Simulation summary

With SG4, we obtain for BaSrRhGe (R3m, rhombohedral) (-3% equibiaxial strain in (0001)) (remark: doubtful) an average Fermi velocity of 2.334 10⁵ m/s.
Calculations on ScRhPtSn (I-4m2) with GGA-PBEsol yield an average Fermi velocity of 3.016 10⁵ m/s.
Calculations on B2 IrAl (Pm-3m, cubic) with LDA (remark: doubtful) yield an average Fermi velocity of 3.966 10⁵ m/s.
Calculations on VTe2 (R3m) (at 1.5 GPa) with LDA yield an average Fermi velocity of 2.110 10⁵ m/s.
With r²SCAN, we obtain for HfAuCuIn (F-43m, cubic) (in the unit cell of HfPdCuIn) (remark: doubtful) an average Fermi velocity of 7.479 10⁵ m/s.
With TM, we obtain for AuPbBi (F-43m, cubic) (remark: doubtful: the k-mesh, or the interpolation on it, may be too coarse) an average Fermi velocity of 8.027 10⁵ m/s.
With r²SCAN+rVV10, we obtain for IrCo3 (Pm-3m) (on the lattice of IrPd3) an average Fermi velocity of 3.706 10⁵ m/s, a spin polarization near E_F of -70.67 % and a max. atomic spin moment m_s of 2.209 Bohr magnetons.
Calculations on PuIn3 (Pm-3m, cubic) with GGA-PBEsol (remark: not the ground state) yield an average Fermi velocity of 1.466 10⁵ m/s.